First-principles data

According to TASK, a regular Sn-Al bond near the interface of amorphous Al2O3 on SnO(001) (SnO side of interface 1, d = 0.7 Å) (remark: one site in one model; shallow levels aren't counted) has a charge state with the lowest formation energy at every Fermi level in the SnO gap of 0.00 e.